DFT results

- HfTi3O8 (P-4m2, No. 115): GW (G₀W₀@PBE) calculated direct band gap 3.775 eV
- Al2SeS (P21/m, No. 11): r²SCAN+D3(BJ) calculated direct band gap 2.010 eV
- alpha-HgS: hybrid DFT (HSE06) calculated direct band gap 1.845 eV [lab value: band gap 2.0 eV (α (cinnabar, hexagonal))]
- HfSSe, sheet, +1.6% uniaxial strain along a shortest lattice vector: HSE06@PBE calculated direct band gap 2.449 eV
- KLiH2O2 (Pm, No. 6), -3% biaxial strain in the (100) plane: DFT (PBEsol) calculated direct band gap 3.023 eV
- In6GaAlN8 (P3m1, No. 156), +3% biaxial strain in the (0001) plane: DFT (PBE) calculated direct band gap 0.359 eV
- wurtzite-derived ZnSiN2, -1% biaxial strain in the (010) plane: HSE06@PBE calculated direct band gap 5.059 eV
- ScSbO4 (I41/amd, No. 141): WC calculated direct band gap 2.166 eV
- SnSiO4 (F-43m, No. 216): DFT (PBE) calculated direct band gap 2.796 eV
- rock-salt RbI (Fm-3m), at 1 GPa: GW (G₀W₀@PBE) calculated direct band gap 5.971 eV [lab value: RbI (rocksalt, Fm-3m) at ambient pressure: band gap 6.1 eV]
- cubic Ag2O, +1.5% uniaxial strain along [110], other dimensions held: PW91 (remark: doubtful: the gap is so narrow that the bands may be crossed or inverted) calculated direct band gap 0.037 eV [lab value: unstrained Ag2O (Pn-3m): band gap 1.4 eV (direct, approximate)]
- InSbSeTe2, two-dimensional crystal: revPBE calculated direct band gap 0.988 eV
- Na6PBi (P-6m2): hybrid DFT (HSE06) calculated direct band gap 0.276 eV
- TiSn3S4Se4 (P3m1, No. 156), +1.5% biaxial strain in the (0001) plane: PBE+D3(BJ) calculated direct band gap 0.391 eV
- CaCN2 (R-3m, No. 166): PBE0@PBE calculated direct band gap 6.416 eV
- Pb2SnTiO6 (P4/mmm): hybrid DFT (HSE06) calculated direct band gap 3.048 eV
- ScInAl2N4 (I-4, No. 82): PW91 calculated direct band gap 2.674 eV
- Hf3SnS3Se5 (P3m1, No. 156): vdW-DF-C09 calculated direct band gap 0.967 eV
- ZrS2 (P-3m1, No. 164), -1.5% biaxial strain in the (0001) plane: GW (G₀W₀@PBE) calculated direct band gap 2.291 eV
- InSc3O6 (R-3): r²SCAN+D3(BJ)-ATM calculated direct band gap 4.702 eV
- HfSi5N8 (I-4, No. 82), on the lattice of GeSi5N8: DFT (PBE) calculated direct band gap 3.648 eV
- W3MoSe8 (P-6m2, No. 187), +3% uniaxial strain along [11-20], other dimensions held: DFT (LDA) calculated direct band gap 1.110 eV
- CuAu-ordered Ga2AsP (P-4m2, No. 115): PBE0 calculated direct band gap 2.373 eV [lab value: GaP0.5As0.5 (alloy, F-43m): smallest direct gap 2.04 eV (polycrystal, 1e+17 carriers per cm³, 300 K, electroreflectance)]
- MgCdZn4O6 (P2/m, No. 10), +1.6% biaxial strain in the (001) plane: HSE06@PBE calculated direct band gap 2.609 eV
- InAl5P6 (Cm): DFT (PBE) calculated direct band gap 1.865 eV
- Al4Ga3As7 (R3m, No. 160): DFT (LDA) calculated direct band gap 0.606 eV
- HfTiS4, sheet, +3% biaxial strain in its plane: DFT (PBE) calculated direct band gap 0.702 eV
- Sc3GaN4 (Cmmm, No. 65), on the lattice of Sc3InN4: PBEsol+SOC calculated direct band gap 0.539 eV
- WO3 (Pm-3m), -0.8% biaxial strain in the (110) plane: GW (G₀W₀@PBE) calculated direct band gap 2.304 eV [lab value: unstrained WO3 (P21/c): smallest direct gap 3.5 eV (direct optical gap, photoelectrochemical)]
- CaBrCl (P2/m, No. 10): hybrid DFT (HSE06) calculated direct band gap 6.271 eV
- InGa2AlAs4 (P-4m2, No. 115), -3.6% uniaxial strain along [100], other dimensions held: PW91 calculated direct band gap 0.204 eV
- B6N5As (P-62m, No. 189): HSE06@PBE calculated direct band gap 1.511 eV